With DFT-PBEsol, we obtain for PdRuSi (P-62m) a volumetric mass density of 9.508 g/cc, an avg. NN distance rNN of 2.403 Å, a unit cell dimension a of 6.235 Å, a cell parameter along the c axis of 3.666 Å and an average nearest-neighbor distance at the 4-coordinate Ru site of 2.394 Å.
Calculations on Ca₃PH₃ (#221) with HSE06@PBE yield a theoretical band gap of 3.42 eV.
Calculations on NiSi (#59) with WC yield an electronic density of states near the Fermi level (within about 0.2 eV) of 0.276 states/eV per atom and an avg. Fermi velocity vF of 5.832 10⁵ m/s.
Calculations on PdNa₂I₆ (#139) with DFT-PBEsol yield an E_f of -0.76 eV per atom.
Calculations on Ge₅SiN₈ (#166) (biaxial ε∥ = +0.75%, (112̄0) plane) with DFT-PBE yield a harmonic mean of the directional hole effective masses of 0.788 m0, an energy relative to the unstrained structure of 1.632 meV atom⁻¹ and a mean in-plane normal stress in the tension-positive convention of 4.073 GPa.
With PET-OMAD-S (machine-learned potential), we obtain for AlGaN₂ (#156) (P3m1 atomic arrangement with 17% mixed pairs) a V/N of 10.9 Å3/atom.
Calculations on CoCdS₂ (#160) with PET-OMat-S (machine-learned potential) yield a min. optical phonon freq. at Γ (imag. as negative) of 57.72 cm^-1.
With DFT (r2SCAN), we obtain for a 2D sheet of SbOBr an electron affinity (EA) of 4.80 eV.
With PET-OMAD-S (machine-learned potential), we obtain for HfSi3O8 (P2/m) a V/N of 8.9 Å3/atom.
Calculations on GaCuMg₄O₆ (#10) with DFT-PBEsol (remark: doubtful) yield a harmonic mean of the directional hole effective masses of 2.778 m0.
Calculations on MoVTaO₈ (#8) (uniaxially strained by +2% along [001]) with PET-OMat-S (machine-learned potential) yield an energy relative to the unstrained structure of 1.389 meV atom⁻¹ and a stress along the uniaxial loading direction (positive for tension) of 1.461 GPa.
With DFT-PBE, we obtain for Cu3Au-type Pt₃Mn (at 6 gigapascals) a min. optical phonon freq. at Γ (imag. as negative) of 123.2 cm^-1.